DFT results

At the PBEsol level, the neutral hydrogen interstitial in Al6WZr (No. 12) (in-plane biaxial strain of +1%, (001)-oriented ({101} in the tetragonal setting), supercell size 24 atoms) shows an electronic DOS in a window of about ±0.4 eV centered on the Fermi energy of 0.318 states/eV per atom.

At the PBEsol level, Si4C3Ge (No. 38) shows an electronic DOS in a window of about ±0.4 eV centered on the Fermi energy of 0.118 states/eV per atom.

At the LDA level, P substituting for As in rock-salt YAs (Fm-3m) (1 in 16) shows an electronic DOS in a window of about ±0.4 eV centered on the Fermi energy of 0.115 states/eV per atom.

At the LDA level, SnGeSe4 (No. 164) (remark: doubtful) shows an electronic DOS in a window of about ±0.4 eV centered on the Fermi energy of 0.278 states/eV per atom.